{"formula": "hydroxylated α-cristobalite SiO2(101) (single silanols, 4.9 OH/nm²)", "case": "N atom (in a molecule with no bond to the surface; bonded to 2 C and Si; one of 2 alike) of intact adsorbed SiH(NMe2)3, θ = 0.61 nm⁻²", "xc": "r²SCAN ΔSCF on r²SCAN+rVV10 geometries", "remark": "not checked against measurements", "ΔEB(N 1s) relative to gas-phase 3DMAS (N bound to 2 C and Si) [eV]": 0.03, "initial-state contribution to the N 1s core-level shift relative to N bonded to 2 C and Si in gas-phase SiH(NMe2)3 [eV]": 0.59, "final-state (screening) part of the N 1s shift (relative to N bonded to 2 C and Si in gaseous SiH(NMe2)3) [eV]": -0.56}
{"formula": "an isolated pair of neutral As and Rb atoms", "case": "lowest electronic state found, relative to the separate atoms", "xc": "scalar-relativistic Hartree-Fock", "remark": "not checked against measurements", "V(r = 0.3 Å) [eV]": 7886.0, "V(r = 0.35 Å) [eV]": 5314.9, "V(r = 0.4 Å) [eV]": 3715.1, "V(r = 0.45 Å) [eV]": 2646.6, "V(r = 0.5 Å) [eV]": 1950.0, "V(r = 0.6 Å) [eV]": 1099.2}
{"formula": "single Br_Si defect 4.2 Å beneath the Si-terminated TaSi2(10-12) surface", "xc": "rev-vdW-DF2", "remark": "this method missed its lab check on pure metals", "ΔE for host + HBr(g) → host with Br replacing one Si + ½ H2(g) + Si(s) [eV]": 3.23}
{"formula": "(Y, Si)-codoped ZrO2 in the antipolar Pbca structure (12.5% and 6.25% cation substitution, respectively, with compensating vacancies at 3.12% of O sites)", "case": "fully relaxed, single Zr26Y4Si2O62 SQS", "xc": "r²SCAN+rVV10", "volume per cation [Å^3]": 34.13}